| formula | case | functional | remark | intensity-weighted band center in the harmonic approximation [cm-1] |
|---|---|---|---|---|
| amorphous SiO₂ with 4.1 OH/nm² | band of the antisymmetric C-H stretch of CH3 bonded to C (2 modes per cell) at the reacting site before the step O-H* + O-Ru(EtCp)* → (O)2Ru* + EtCpH (earlier: Ru(EtCp)(dmpd) binds at O-H and loses dmpd as Hdmpd; dmpd = 2,4-dimethylpentadienyl), 1.5 nm² surface cell | rev-vdW-DF2 | such values missed their lab check in r2SCAN+rVV10; one small patch, and a learned potential made the glass | 3010 |